crystal	symmetry	case	method	remark	result	measured
Li5NaCl6	C2/m	-	DFT (LDA)	-	effective mass of electrons 0.46 m_0	-
orthorhombic MnWO4	Cmmm	spins alternating (110) planes	DFT-PBEsol	-	calculated band gap 0.00 eV	-
orthorhombic TiNbN2	Imma	-	MACE-MPA-0 (machine-learned potential)	-	V/N 10.2 Å3/atom	-
ZrHfO4	P-3m1	on the lattice of ZrTiO4	PBE+D3(BJ)	-	calculated band gap 4.25 eV	-
Tl3NbS2Se2	Fmm2	-1.2% biaxial strain in the (001) plane	DFT-PBEsol	-	V/N 27.9 Å3/atom	-
monoclinic RuFeTe4	P2/m	-	MACE-MPA-0 (machine-learned potential)	-	V/N 22.5 Å3/atom	-
tetragonal PbSnO3	P4mm	-	DFT-r2SCAN	-	enthalpy of formation -1.66 eV atom⁻¹	-
cubic ThO2	Fm-3m	+3.6% shear strain between [001] and [110]	DFT-PBEsol	-	ΔE vs. the undeformed cell 4.583 meV per atom; shearing stress (τ) 2.843 GPa	-
tetragonal ordered Sc0.5Al0.5N	P4/mmm	-	rSCAN	-	arithmetic mean of the Voigt and Reuss shear moduli 185.4 GPa; isotropic Young's modulus in the Voigt–Reuss–Hill (VRH) scheme 440.0 GPa; elastic constant C11 507.0 GPa; elastic constant C12 55.83 GPa; elastic constant C13 141.3 GPa	-
rhombohedral ordered CdS0.2Te0.8	R3m	+0.8% uniaxial strain along [11-20]	DFT-PBEsol	doubtful: the gap is so narrow that the bands may be inverted	effective mass of electrons 0.05 m_0	-
orthorhombic In3P2As	Imm2	-	GW (G0W0 from PBE)	-	calculated minimum direct band gap 0.809 eV	-
monoclinic Sc3NiB2C2	C2/m	-	DFT-PBE	-	lattice parameter a 5.726 Å; lattice parameter b 12.28 Å; c-axis lattice parameter 5.726 Å; lattice parameter β (conventional cell) 105.7 degrees	-
HfSiO4	Cmmm	-	revPBE	-	lowest optical phonon frequency at Γ (imaginary shown as negative) 140.5 cm^-1	-
trigonal Na6S5O	P3	+2% uniaxial strain along [1-100]	MACE-MPA-0 (machine-learned potential)	-	ΔE vs. the undeformed cell 0.989 meV per atom; σ_uniaxial (tensile > 0) 0.704 GPa	-
rhombohedral Cs2In2Br3F3	R3m	-	PBE0	-	calculated band gap 4.01 eV	-
Ba3ZrTi2O9	Amm2	-	MACE-MPA-0+D3(BJ) (machine-learned potential)	-	enthalpy of formation -3.36 eV atom⁻¹	-
IrSe2	P-3m1	-	MS2	-	total density of states (TDOS) at EF 0.597 states/eV per atom; mean Fermi velocity ⟨vF⟩ 4.472 10⁵ m/s	-
monoclinic ordered Cd0.5Mg0.5WO4	P2	-	DFT-PBE	-	ρ_calc 7.161 g/cc; average nearest-neighbor distance ⟨dNN⟩ 1.911 Å; lattice parameter a 4.906 Å; lattice parameter b 5.892 Å; c-axis lattice parameter 5.073 Å; lattice parameter β (conventional cell) 91.15 degrees	-
MgAl2ZrO6	P4/mmm	-	SCAN	-	lowest optical phonon frequency at Γ (imaginary shown as negative) -243.7 cm^-1	-
hexagonal GaBN2	P-62m	at 0.5 GPa	r2SCAN+rVV10	-	effective mass of electrons 0.39 m_0	-
hexagonal W5MoN6	P-6m2	-	MS2	-	V/N 10.2 Å3/atom	-
orthorhombic GeSi2O6	C222	-0.75% biaxial strain in the (001) plane	DFT-HSE06	-	calculated minimum direct band gap 6.600 eV	-
rhombohedral InGaO3	R32	-2% biaxial strain in the (0001) plane	DFT-PBEsol	-	calculated minimum direct band gap 1.859 eV	unstrained InGaO3 (β-Ga2O3 type, C2/m): band gap = 3.3 eV (approximate)
BiSbTe3	-	sheet, +3% biaxial strain in its plane	PET-OMAD-S+D3(BJ) (machine-learned potential)	-	lowest optical phonon frequency at Γ (imaginary shown as negative) 43.56 cm^-1	-